| compound | symmetry | system | experiment | theory | result |
|---|---|---|---|---|---|
| B₄Fe₃Mn | Pm, monoclinic | +2% biaxial strain in the (001) plane | - | r2SCAN | near-Fermi-level density of states (DOS, window half-width ≈ 0.2 eV) 0.545 states/eV per atom; spin polarisation near the Fermi level -17.12 %; highest spin moment of any atom 2.369 μ_B |
| ordered ZnSe₀.₅Te₀.₅ | P4̄m2, tetragonal | - | ZnSe0.5Te0.5 (alloy, F-43m): band gap = 2.3 eV | HSEsol | calculated band gap 1.87 eV |